Calculated properties

Q: What does r²SCAN give for BaCdZnO3 in C2/m?
A: The total magnetic moment per atom is 0.00 μ_B/atom.

Q: What does PBE give for BaTh2Au3Si3 in P-6m2?
A: The total magnetic moment per atom is 0.00 μ_B/atom.

Task: estimate the PBEsol result for Mg4Rh7P6 in Im-3m.
Answer: total magnetic moment per atom 0.00 μ_B/atom

Q: What does PBE give for Ba2CuO2I in C2/m?
A: The total magnetic moment per atom is 0.00 μ_B/atom.

Task: estimate the r²SCAN result for DyRu2CP in Cmcm (remark: 4f moments left out).
Answer: total magnetic moment per atom 0.00 μ_B/atom

Q: What does r²SCAN give for NiAs-type NiBi in P63/mmc?
A: The total magnetic moment per atom is 0.00 μ_B/atom.

Q: What does r²SCAN give for Cu3MgScSe4 in P-43m?
A: The total magnetic moment per atom is 0.00 μ_B/atom.

Task: estimate the r2SCAN+rVV10 result for Pa3PbB in Pm-3m (remark: the magnetic order is undecided).
Answer: total magnetic moment per atom 0.15 μ_B/atom

Q: What does r²SCAN give for HfSiO4 in I4_1/amd?
A: The total magnetic moment per atom is 0.00 μ_B/atom.

Task: estimate the r²SCAN result for HfPt3 in P6_3/mmc.
Answer: total magnetic moment per atom 0.00 μ_B/atom

Q: What does r2SCAN+rVV10 give for LaSI in Pbca?
A: The total magnetic moment per atom is 0.00 μ_B/atom.

Task: estimate the r2SCAN+U result for Ba4Bi2Co4O13 in P1.
Answer: total magnetic moment per atom 0.00 μ_B/atom

Q: What does PBE give for ScSbTe in Cmcm?
A: The total magnetic moment per atom is 0.00 μ_B/atom.

Task: estimate the r2SCAN+rVV10 result for NaCeNTe in P4/nmm.
Answer: total magnetic moment per atom 0.00 μ_B/atom

Task: estimate the r2SCAN+rVV10 result for KSc2F7 in Cmmm.
Answer: total magnetic moment per atom 0.00 μ_B/atom

Task: estimate the vdW-DF3-opt2 result for alpha-GeTe in R3m.
Answer: total magnetic moment per atom 0.00 μ_B/atom

Q: What does PBE give for LiIrSn4 in I4/mcm?
A: The total magnetic moment per atom is 0.00 μ_B/atom.

Q: What does r²SCAN give for L12 YPt3 in Pm-3m?
A: The total magnetic moment per atom is 0.00 μ_B/atom.

Task: estimate the r²SCAN result for MgRhCu4 in Cmmm.
Answer: total magnetic moment per atom 0.00 μ_B/atom

Task: estimate the r²SCAN result for PmMg2 in Fd-3m (remark: 4f moments left out).
Answer: total magnetic moment per atom 0.00 μ_B/atom

Task: estimate the r²SCAN result for Ba2NdCu3O6 in P4/mmm (remark: 4f moments left out).
Answer: total magnetic moment per atom 0.00 μ_B/atom

Task: estimate the r²SCAN result for NaInTe2O8 in C2/m.
Answer: total magnetic moment per atom 0.00 μ_B/atom

Task: estimate the r²SCAN result for CrVO4-type InPO4.
Answer: total magnetic moment per atom 0.00 μ_B/atom

Q: What does PBEsol give for SrOs2B2 in Fddd?
A: The total magnetic moment per atom is 0.00 μ_B/atom.